Within transition-state theory on rev-vdW-DF2//r2SCAN+rVV10 (no better than guessing on published processes), the initial uptake of (ethylcyclopentadienyl)(pyrrolyl)ruthenium after the inhibitor acetylacetone (enol) (100 Pa; a layer with a one-molecule gap in each cell wherever it stays) on clean Ru(0001) vs. amorphous SiO$_{2}$ with 4.1 OH/nm² (under 10 Pa of precursor) (remark: this method missed its lab check on sticking probabilities; first steps on ideal surfaces, not a film's selectivity; one patch of a glass that a learned potential made; the limits are for a further step that takes 1 s or no time; the slab has a lower form; this approach missed its lab check on selectivity; uptake on Ru(0001) is rough; uptake on SiO2 is rough) is found to have a lower limit of the common logarithm of the Ru(0001)-to-SiO$_{2}$ uptake-rate ratio at 150 °C of -2.6, a lower limit of the common logarithm of the Ru(0001)-to-SiO$_{2}$ uptake-rate ratio at 250 °C of 0.2, a lower limit of the common logarithm of the Ru(0001)-to-SiO$_{2}$ uptake-rate ratio at 350 °C of -2.5, an upper limit of the common logarithm of the uptake rate on Ru(0001) divided by that on SiO$_{2}$, 150 °C of 6.9, an upper limit of the common logarithm of the uptake rate on Ru(0001) divided by that on SiO$_{2}$, 250 °C of 5.6 and an upper limit of the common logarithm of the uptake rate on Ru(0001) divided by that on SiO$_{2}$, 350 °C of 4.8.